DFT results

1. Sr₄SbNTe [#63]: HSE06 + spin-orbit coupling intrinsic σ/τ along the a axis at 600 K 0.00010 ×10¹⁸ per Ω m s, intrinsic σ/τ along the a axis at 900 K 0.0067 ×10¹⁸ per Ω m s, σ_b/τ (undoped, 600 K) 3.8e-05 ×10¹⁸ per Ω m s, σ_b/τ (undoped, 900 K) 0.0024 ×10¹⁸ per Ω m s, c-axis electrical conductivity per relaxation time σ/τ of the undoped material at 600 K 0.00011 ×10¹⁸ per Ω m s, c-axis electrical conductivity per relaxation time σ/τ of the undoped material at 900 K 0.0070 ×10¹⁸ per Ω m s
2. BaCu2P4 [Fddd]: r2SCAN + spin-orbit coupling (remark: The undoped crystal's own electrons and holes change the coefficient by 10 μV/K or more up to 10²¹ per cm³ at 300 K, up to 10²¹ at 600 K and up to 10²¹ at 900 K, and the second set's often at heavier doping and lower temperature too. Those values, of which some even have their sign reversed, hang on the overlap, and on giving electrons and holes the same relaxation time. r2SCAN can close a real gap. HSE06 gives these bands no gap) c-axis electrical conductivity per relaxation time σ/τ of the undoped material at 300 K 42 ×10¹⁸ per Ω m s, c-axis electrical conductivity per relaxation time σ/τ of the undoped material at 600 K 44 ×10¹⁸ per Ω m s, c-axis electrical conductivity per relaxation time σ/τ of the undoped material at 900 K 47 ×10¹⁸ per Ω m s
3. K2SnAs2S6 [P-3]: r2SCAN + spin-orbit coupling intrinsic σ/τ along the a axis at 900 K 0.0022 ×10¹⁸ per Ω m s, c-axis electrical conductivity per relaxation time σ/τ of the undoped material at 900 K 0.00055 ×10¹⁸ per Ω m s
4. AgMg₂InSe₄ [#8]: r2SCAN + spin-orbit coupling (remark: The undoped crystal's own electrons and holes change the coefficient by 10 μV/K or more up to 10¹⁸ per cm³ at 600 K and up to 10¹⁹ at 900 K, and the second set's often at heavier doping and lower temperature too. Those values, of which some even have their sign reversed, hang on the gap, and on giving electrons and holes the same relaxation time. r2SCAN usually makes a gap too narrow. HSE06 gives these bands a gap of 1.15 eV) undoped conductivity σ divided by scattering time τ at 600 K 0.016 ×10¹⁸ per Ω m s, undoped conductivity σ divided by scattering time τ at 900 K 0.19 ×10¹⁸ per Ω m s
5. Bi₂Te₃ [#12]: HSE06 + spin-orbit coupling electrical conductivity per relaxation time σ/τ of the undoped material in its most conductive direction at 300 K 0.29 ×10¹⁸ per Ω m s, electrical conductivity per relaxation time σ/τ of the undoped material in its most conductive direction at 600 K 2.8 ×10¹⁸ per Ω m s, electrical conductivity per relaxation time σ/τ of the undoped material in its most conductive direction at 900 K 7.4 ×10¹⁸ per Ω m s, undoped σ/τ along the second-best conducting axis at 300 K 0.16 ×10¹⁸ per Ω m s, undoped σ/τ along the second-best conducting axis at 600 K 1.9 ×10¹⁸ per Ω m s, undoped σ/τ along the second-best conducting axis at 900 K 5.4 ×10¹⁸ per Ω m s
6. Ag₂SnTeS₂ [#36]: HSE06 + spin-orbit coupling intrinsic σ/τ along the a axis at 600 K 0.00010 ×10¹⁸ per Ω m s, intrinsic σ/τ along the a axis at 900 K 0.0059 ×10¹⁸ per Ω m s, σ_b/τ (undoped, 600 K) 0.00013 ×10¹⁸ per Ω m s, σ_b/τ (undoped, 900 K) 0.0077 ×10¹⁸ per Ω m s, c-axis electrical conductivity per relaxation time σ/τ of the undoped material at 600 K 0.00016 ×10¹⁸ per Ω m s, c-axis electrical conductivity per relaxation time σ/τ of the undoped material at 900 K 0.0093 ×10¹⁸ per Ω m s
7. Mg2Si [Fm-3m]: HSE06 + spin-orbit coupling undoped conductivity σ divided by scattering time τ at 300 K 9e-05 ×10¹⁸ per Ω m s, undoped conductivity σ divided by scattering time τ at 600 K 0.056 ×10¹⁸ per Ω m s, undoped conductivity σ divided by scattering time τ at 900 K 0.63 ×10¹⁸ per Ω m s
8. WMo₃Te₆Se₂ [#187]: r2SCAN + spin-orbit coupling (remark: The undoped crystal's own electrons and holes change the coefficient by 10 μV/K or more up to 10¹⁹ per cm³ at 600 K and up to 10²⁰ at 900 K, and the second set's often at heavier doping and lower temperature too. Those values, of which some even have their sign reversed, hang on the gap, and on giving electrons and holes the same relaxation time. r2SCAN usually makes a gap too narrow) undoped conductivity σ divided by scattering time τ at 300 K 0.00074 ×10¹⁸ per Ω m s, undoped conductivity σ divided by scattering time τ at 600 K 0.11 ×10¹⁸ per Ω m s, undoped conductivity σ divided by scattering time τ at 900 K 0.68 ×10¹⁸ per Ω m s
9. Ba₂HfS₄ [#139]: HSE06 + spin-orbit coupling undoped conductivity σ divided by scattering time τ at 900 K 0.00077 ×10¹⁸ per Ω m s
10. AgP₂ [#14]: HSE06 + spin-orbit coupling electrical conductivity per relaxation time σ/τ of the undoped material in its most conductive direction at 600 K 3.7e-05 ×10¹⁸ per Ω m s, electrical conductivity per relaxation time σ/τ of the undoped material in its most conductive direction at 900 K 0.0040 ×10¹⁸ per Ω m s, undoped σ/τ along the second-best conducting axis at 600 K 3.6e-05 ×10¹⁸ per Ω m s, undoped σ/τ along the second-best conducting axis at 900 K 0.0039 ×10¹⁸ per Ω m s, σ_3/τ (undoped, 600 K) 1.8e-05 ×10¹⁸ per Ω m s, σ_3/τ (undoped, 900 K) 0.0021 ×10¹⁸ per Ω m s
11. BaMg₂P₂ [#164]: r2SCAN + spin-orbit coupling intrinsic σ/τ along the a axis at 900 K 0.0024 ×10¹⁸ per Ω m s, c-axis electrical conductivity per relaxation time σ/τ of the undoped material at 900 K 0.00088 ×10¹⁸ per Ω m s
12. Cu₂SiSeS₂ [#44]: HSE06 + spin-orbit coupling intrinsic σ/τ along the a axis at 600 K 0.00015 ×10¹⁸ per Ω m s, intrinsic σ/τ along the a axis at 900 K 0.016 ×10¹⁸ per Ω m s, σ_b/τ (undoped, 600 K) 1.4e-05 ×10¹⁸ per Ω m s, σ_b/τ (undoped, 900 K) 0.0013 ×10¹⁸ per Ω m s, c-axis electrical conductivity per relaxation time σ/τ of the undoped material at 600 K 2.3e-05 ×10¹⁸ per Ω m s, c-axis electrical conductivity per relaxation time σ/τ of the undoped material at 900 K 0.0023 ×10¹⁸ per Ω m s
13. Y2SnSe4 [C2/m]: HSE06 + spin-orbit coupling undoped conductivity σ divided by scattering time τ at 600 K 6.2e-05 ×10¹⁸ per Ω m s, undoped conductivity σ divided by scattering time τ at 900 K 0.0054 ×10¹⁸ per Ω m s
14. ZnGa₂SiAs₄ [#121]: r2SCAN + spin-orbit coupling undoped conductivity σ divided by scattering time τ at 600 K 4.2e-05 ×10¹⁸ per Ω m s, undoped conductivity σ divided by scattering time τ at 900 K 0.0043 ×10¹⁸ per Ω m s
15. SrInAsO [#186]: r2SCAN + spin-orbit coupling undoped conductivity σ divided by scattering time τ at 900 K 0.0012 ×10¹⁸ per Ω m s
16. RuIn₃ [#136]: r2SCAN + spin-orbit coupling (remark: The undoped crystal's own electrons and holes change the coefficient by 10 μV/K or more up to 10¹⁹ per cm³ at 600 K and up to 10²⁰ at 900 K, and the second set's often at heavier doping and lower temperature too. Those values hang on the gap, and on giving electrons and holes the same relaxation time. HSE06 gives these bands a gap of 0.56 eV) intrinsic σ/τ along the a axis at 300 K 0.0015 ×10¹⁸ per Ω m s, intrinsic σ/τ along the a axis at 600 K 0.19 ×10¹⁸ per Ω m s, intrinsic σ/τ along the a axis at 900 K 1.2 ×10¹⁸ per Ω m s, c-axis electrical conductivity per relaxation time σ/τ of the undoped material at 300 K 0.0032 ×10¹⁸ per Ω m s, c-axis electrical conductivity per relaxation time σ/τ of the undoped material at 600 K 0.41 ×10¹⁸ per Ω m s, c-axis electrical conductivity per relaxation time σ/τ of the undoped material at 900 K 2.4 ×10¹⁸ per Ω m s
17. Cu₂WSe₄ [#121]: HSE06 + spin-orbit coupling intrinsic σ/τ along the a axis at 900 K 0.00011 ×10¹⁸ per Ω m s, c-axis electrical conductivity per relaxation time σ/τ of the undoped material at 900 K 5.4e-05 ×10¹⁸ per Ω m s
18. Cu2GaAlSe4 [I-4]: HSE06 + spin-orbit coupling intrinsic σ/τ along the a axis at 900 K 9.7e-05 ×10¹⁸ per Ω m s, c-axis electrical conductivity per relaxation time σ/τ of the undoped material at 900 K 9.7e-05 ×10¹⁸ per Ω m s
19. AgCuHgSiSe₄ [#82]: HSE06 + spin-orbit coupling undoped conductivity σ divided by scattering time τ at 600 K 0.0017 ×10¹⁸ per Ω m s, undoped conductivity σ divided by scattering time τ at 900 K 0.047 ×10¹⁸ per Ω m s
20. SnTeSe4 [C2/m]: r2SCAN + spin-orbit coupling (remark: The undoped crystal's own electrons and holes change the coefficient by 10 μV/K or more up to 10¹⁸ per cm³ at 300 K, up to 10¹⁹ at 600 K and up to 10²⁰ at 900 K, and the second set's often at heavier doping and lower temperature too. Those values, of which some even have their sign reversed, hang on the gap, and on giving electrons and holes the same relaxation time. r2SCAN usually makes a gap too narrow. HSE06 gives these bands a gap of 0.47 eV) undoped conductivity σ divided by scattering time τ at 300 K 0.033 ×10¹⁸ per Ω m s, undoped conductivity σ divided by scattering time τ at 600 K 0.81 ×10¹⁸ per Ω m s, undoped conductivity σ divided by scattering time τ at 900 K 3.1 ×10¹⁸ per Ω m s
21. Ag₆CrSiO₈ [#141]: HSE06 + spin-orbit coupling undoped conductivity σ divided by scattering time τ at 600 K 0.0059 ×10¹⁸ per Ω m s, undoped conductivity σ divided by scattering time τ at 900 K 0.094 ×10¹⁸ per Ω m s
22. vacancy-ordered double perovskite Cs2PtBr6 [Fm-3m]: r2SCAN + spin-orbit coupling (remark: The undoped crystal's own electrons and holes change the coefficient by 10 μV/K or more up to 10¹⁸ per cm³ at 900 K, and the second set's often at heavier doping and lower temperature too. Those values hang on the gap, and on giving electrons and holes the same relaxation time. r2SCAN usually makes a gap too narrow. HSE06 gives these bands a gap of 2.20 eV) undoped conductivity σ divided by scattering time τ at 900 K 0.0028 ×10¹⁸ per Ω m s
23. Ba₅BiSbO₂ [#123]: r2SCAN + spin-orbit coupling (remark: The undoped crystal's own electrons and holes change the coefficient by 10 μV/K or more up to 10¹⁸ per cm³ at 600 K and up to 10¹⁹ at 900 K, and the second set's often at heavier doping and lower temperature too. Those values, of which some even have their sign reversed, hang on the gap, and on giving electrons and holes the same relaxation time. r2SCAN usually makes a gap too narrow. HSE06 gives these bands a gap of 0.52 eV) undoped conductivity σ divided by scattering time τ at 300 K 0.0014 ×10¹⁸ per Ω m s, undoped conductivity σ divided by scattering time τ at 600 K 0.092 ×10¹⁸ per Ω m s, undoped conductivity σ divided by scattering time τ at 900 K 0.50 ×10¹⁸ per Ω m s
24. Ag₂GeS₃ [#9]: r2SCAN + spin-orbit coupling (remark: The undoped crystal's own electrons and holes change the coefficient by 10 μV/K or more up to 10¹⁹ per cm³ at 900 K, and the second set's often at heavier doping and lower temperature too. Those values, of which some even have their sign reversed, hang on the gap, and on giving electrons and holes the same relaxation time. r2SCAN usually makes a gap too narrow. HSE06 gives these bands a gap of 1.54 eV) electrical conductivity per relaxation time σ/τ of the undoped material in its most conductive direction at 600 K 0.0021 ×10¹⁸ per Ω m s, electrical conductivity per relaxation time σ/τ of the undoped material in its most conductive direction at 900 K 0.063 ×10¹⁸ per Ω m s, undoped σ/τ along the second-best conducting axis at 600 K 0.0016 ×10¹⁸ per Ω m s, undoped σ/τ along the second-best conducting axis at 900 K 0.047 ×10¹⁸ per Ω m s, σ_3/τ (undoped, 600 K) 0.0013 ×10¹⁸ per Ω m s, σ_3/τ (undoped, 900 K) 0.041 ×10¹⁸ per Ω m s
25. Sn₄TeSe₂S [#10]: HSE06 + spin-orbit coupling electrical conductivity per relaxation time σ/τ of the undoped material in its most conductive direction at 300 K 12 ×10¹⁸ per Ω m s, electrical conductivity per relaxation time σ/τ of the undoped material in its most conductive direction at 600 K 14 ×10¹⁸ per Ω m s, electrical conductivity per relaxation time σ/τ of the undoped material in its most conductive direction at 900 K 19 ×10¹⁸ per Ω m s, undoped σ/τ along the second-best conducting axis at 300 K 11 ×10¹⁸ per Ω m s, undoped σ/τ along the second-best conducting axis at 600 K 14 ×10¹⁸ per Ω m s, undoped σ/τ along the second-best conducting axis at 900 K 19 ×10¹⁸ per Ω m s
26. Ca₃Cu₂Zn₂As₄ [#164]: HSE06 + spin-orbit coupling undoped conductivity σ divided by scattering time τ at 300 K 1.5e-05 ×10¹⁸ per Ω m s, undoped conductivity σ divided by scattering time τ at 600 K 0.018 ×10¹⁸ per Ω m s, undoped conductivity σ divided by scattering time τ at 900 K 0.25 ×10¹⁸ per Ω m s
27. Y₃Au₃Sb₄ [#220]: HSE06 + spin-orbit coupling undoped conductivity σ divided by scattering time τ at 600 K 0.0025 ×10¹⁸ per Ω m s, undoped conductivity σ divided by scattering time τ at 900 K 0.074 ×10¹⁸ per Ω m s
28. rock-salt SnSe: r2SCAN + spin-orbit coupling (remark: The undoped crystal's own electrons and holes change the coefficient by 10 μV/K or more up to 10¹⁸ per cm³ at 300 K, up to 10¹⁹ at 600 K and up to 10²⁰ at 900 K, and the second set's often at heavier doping and lower temperature too. Those values, of which some even have their sign reversed, hang on the gap, and on giving electrons and holes the same relaxation time. r2SCAN usually makes a gap too narrow. HSE06 gives these bands a gap of 0.20 eV) undoped conductivity σ divided by scattering time τ at 300 K 0.38 ×10¹⁸ per Ω m s, undoped conductivity σ divided by scattering time τ at 600 K 4.8 ×10¹⁸ per Ω m s, undoped conductivity σ divided by scattering time τ at 900 K 13 ×10¹⁸ per Ω m s
29. As₈Te₉ [#166]: r2SCAN + spin-orbit coupling (remark: The undoped crystal's own electrons and holes change the coefficient by 10 μV/K or more up to 10¹⁹ per cm³ at 300 K, up to 10²⁰ at 600 K and up to 10²⁰ at 900 K, and the second set's often at heavier doping and lower temperature too. Those values, of which some even have their sign reversed, hang on the overlap, and on giving electrons and holes the same relaxation time. r2SCAN can close a real gap. HSE06 gives these bands no gap) undoped conductivity σ divided by scattering time τ at 300 K 3.0 ×10¹⁸ per Ω m s, undoped conductivity σ divided by scattering time τ at 600 K 6.7 ×10¹⁸ per Ω m s, undoped conductivity σ divided by scattering time τ at 900 K 10 ×10¹⁸ per Ω m s
30. WN₂ [#227]: HSE06 + spin-orbit coupling undoped conductivity σ divided by scattering time τ at 900 K 0.0039 ×10¹⁸ per Ω m s
31. HgSnS [P21/m]: r2SCAN + spin-orbit coupling (remark: The undoped crystal's own electrons and holes change the coefficient by 10 μV/K or more up to 10²⁰ per cm³ at 300 K, up to 10²⁰ at 600 K and up to 10²⁰ at 900 K, and the second set's often at heavier doping and lower temperature too. Those values hang on the overlap, and on giving electrons and holes the same relaxation time. r2SCAN can close a real gap. HSE06 gives these bands no gap) σ_3/τ (undoped, 300 K) 3.8 ×10¹⁸ per Ω m s, σ_3/τ (undoped, 600 K) 5.4 ×10¹⁸ per Ω m s, σ_3/τ (undoped, 900 K) 7.9 ×10¹⁸ per Ω m s
32. ordered Ba₁.₅Sr₀.₅Si [#26]: HSE06 + spin-orbit coupling c-axis electrical conductivity per relaxation time σ/τ of the undoped material at 300 K 9e-06 ×10¹⁸ per Ω m s, c-axis electrical conductivity per relaxation time σ/τ of the undoped material at 600 K 0.0097 ×10¹⁸ per Ω m s, c-axis electrical conductivity per relaxation time σ/τ of the undoped material at 900 K 0.14 ×10¹⁸ per Ω m s